DFT results

r2SCAN+rVV10 gives Ag₃As₁₁ (silver arsenide) [Cm] a stiffness coefficient c44 of 24.6 GPa, a stiffness coefficient c55 of 19.7 GPa, a stiffness coefficient c66 of 18.4 GPa, a stiffness coefficient c15 of 3.6 GPa, a stiffness coefficient c25 of -0.4 GPa and a stiffness coefficient c35 of -0.9 GPa. r²SCAN gives Ag(O₂)F [C222₁] an effective electron mass in the c direction of 4.7 m₀, an electron effective mass along the a axis of 9.4 m₀ and an electron effective mass m_e* along the b direction of 11 m₀. HSE predicts that Ba₃LaInW₂O₁₂ [R3m] has a calculated band gap E_g of 4.48 eV. r2SCAN shifted to the HSE06 gap predicts that RbNb₂PS₁₀ [Pc] has a long-wavelength refractive index of 2.36, an electronic contribution to the dielectric constant of 5.57, a n at 589 nm of 2.52, a birefringence Δn at long wavelengths of 0.241, a birefringence at 589 nm of 0.361 and an E_onset (direct absorption, α = 1/μm) of 2.54 eV.